Crystal, Space group, Functional, Remark, Magnetic moment [μB per atom]
LaAg3Sb2, "Pmma, orthorhombic", r2SCAN+rVV10, -, 0.0
CrAgAl2, Pm, r2SCAN, -, 0.0
NiCoTe3, "I41/amd, tetragonal", r2SCAN+rVV10, -, 0.0
Ti3Nb2Mn6Zn, "P-3m1, trigonal", r2SCAN, the magnetic order is undecided, 0.0
LiMgNiMoO4, "I-4m2, tetragonal", r2SCAN+U, -, 0.0
MgTeO3, Cmc21, r2SCAN+rVV10, -, 0.0
cuprite (Cu2O), -, r2SCAN, -, 0.0
Li2Zn3P2H2, "P1, triclinic", r2SCAN, -, 0.0
Ni2WAl, "Fm-3m, cubic", r2SCAN, -, 0.0
CuSi3, "P-3m1, trigonal", r2SCAN, -, 0.0
NaMgZnTa2N5, "Cc, monoclinic", HSE06, -, 0.0
Sr3ScMoO6, R-3c, r2SCAN, -, 0.0
hexagonal CoSe, -, r2SCAN+rVV10, the magnetic order is undecided, 0.7
Cu2MoO6, "C2/m, monoclinic", r2SCAN, the magnetic order is undecided, 0.0
Bi2FeCrO6, R3, r2SCAN+U, -, 0.2
Ni11Sb, "P-3m1, trigonal", PBEsol, -, 0.4